First-principles data

compound, symmetry, system, theory, remark, result
"amorphous multicomponent oxide with In, Ga and Zn cations in a mole ratio of 2:2:1", -, "O atom (bonded to 2 In and 1 Ga; 3.39 Å from the defect) at interstitial H (charge +1; as a hydroxyl; nearest metals Zn at 2.3 Å, In at 2.5 Å, Zn at 2.6 Å, In at 2.6 Å and In at 2.8 Å)", LAK on r2SCAN geometries, such values missed their lab check; a learned potential made the glass, electric quadrupole coupling constant C_Q of the O-17 nucleus 4.73 MHz
surface reaction BF* + H* → HF* + B* on the Rh(111) surface, -, -, harmonic transition-state theory on r2SCAN+rVV10//rev-vdW-DF2, the same calculation in rev-vdW-DF2 missed its lab check on barriers; the slab's lower magnetic state isn't used, "log10(kf/s⁻¹) at 200 °C, per site at unit coverages -14.1; log10(kf/s⁻¹) at 300 °C, per site at unit coverages -9.3; log10(kf/s⁻¹) at 400 °C, per site at unit coverages -5.9; log10(k_rev/s⁻¹) at 300 °C, per site at unit coverages 9.5"
anti-ReO3 Cu3N, -, -, optB88-vdW//rev-vdW-DF2, not checked against measurements, "heat of formation at 298 K from solid copper and N2 gas at 1 bar, with harmonic phonons 0.233 eV/atom"
"amorphous multicomponent oxide with In, Ga and Zn cations in a mole ratio of 1:1:2", -, "Ga atom (bonded to 4 O; 2.90 Å from the defect) at interstitial H (charge +1; as a hydroxyl; nearest metals Ga at 2.4 Å, Zn at 2.5 Å, Zn at 2.6 Å, Zn at 2.8 Å and Ga at 2.9 Å)", LAK on r2SCAN geometries, such values missed their lab check; a learned potential made the glass, C_Q(⁷¹Ga) 16.7 MHz
a-InGaZnO4, -, "O atom (bonded to 1 In, 1 Ga and 2 Zn; 3.22 Å from the defect) at an O vacancy (charge +2; the missing O was bonded to 1 In, 1 Ga and 1 Zn; nearest metals In at 2.1 Å, Zn at 2.2 Å, Ga at 2.4 Å, Zn at 2.9 Å and Zn at 3.0 Å)", HSE06 on r2SCAN geometries, such values missed their lab check; a learned potential made the glass, electric quadrupole coupling constant C_Q of the O-17 nucleus 2.77 MHz
MgO, Fm-3m, "Cr on Mg's site, charge +1, 3 unpaired electrons, no free-carrier scattering, 1e20 defects/cm³, 300 K, relaxation-time approximation", PBEsol (partly with r2SCAN force constants) + T-matrix and Boltzmann transport, the same calculation in r2SCAN missed its lab check on dopants that give free carriers; the defect's scattering is probably a little low; leaves out scattering by the defect's spin or reorientation, frequency below which phonons contribute 50% of κL 6.1 THz; phonon mean free path (MFP) at which cumulative κ reaches 50% of the total 34 nm
HF2⁻ attack on a Si(OSiH3)2Cl-OSiH3 cluster representing SiO2 with Si–O bond rupture in aqueous medium, -, "1 M etchant, 3 more waters treated explicitly, associative channel", ωB97M-V/SMD//B3LYP-D4, this method missed its lab check, "G(reactant complex) − G(separated reactants) at 25 °C 34.1 kJ mol⁻¹; relative Gibbs energy of TS1 (Si-F formation, 25 °C, separated reactants taken as zero) 38.3 kJ mol⁻¹; ΔG(INT1, adduct) at 25 °C relative to separated reactants 14.9 kJ mol⁻¹; Gibbs energy ΔG of the 2nd intermediate (addition complex) relative to the infinitely separated reactants at 25 °C 32.7 kJ mol⁻¹; G(TS3, Si-O breaking) − ΣG(isolated reactants) at 25 °C 44.5 kJ mol⁻¹; G(product complex) − G(separated reactants) at 25 °C -9.8 kJ mol⁻¹"
"trisilylamine adsorbed on bare CoSi2(111), ending in a Si-Co-Si trilayer", -, "intact molecule, surface coverage 0.91 nm^-2", r2SCAN+rVV10, "at best metastable, as a reacted form is lower in r2SCAN+rVV10", net Bader charge of the adsorbate -0.11 e; ΔWF on adsorption -1.03 eV
FeB-type HfSi, -, "r2SCAN-relaxed structure, b < c < a", LAK, -, Fermi velocity averaged over the Fermi surface 5.86 ×10⁵ m/s
N2H4 + Cl → NH2NH + HCl reaction with all species adsorbed on Ru(0001), -, -, RPBE//rev-vdW-DF2, not checked against measurements, reaction energy with each species adsorbed separately 1.17 eV
"OH-terminated α-cristobalite SiO2(101), 4.9 single SiOH/nm²", -, "reaction O-H* + SiMe3(NC4H8) → O-SiMe3* + pyrrolidine (first ligand exchange), cell cross-section 1.63 nm² parallel to the surface", RPBE//r2SCAN+rVV10, r2SCAN+rVV10 missed its lab check on barriers; a higher saddle may lie on the way; a lower path may exist; includes a rearrangement after desorption, "energetic span δE, max(Ej − Ei) with state j after state i, desorption included 0.73 eV"
HfO2, P21/c, "baddeleyite lattice, a < b < c, β = 100°, stretched along [010], other σij = 0", RPBE, -, tensile stress (true) at 1% extension 2.56 GPa; tensile stress (true) at 2.5% extension 6.36 GPa; tensile stress (true) at 5% extension 12.5 GPa; tensile stress (true) at 6.2% extension 15.1 GPa; tensile stress (true) at 7.2% extension 16.4 GPa; tensile stress (true) at 7.5% extension 16.6 GPa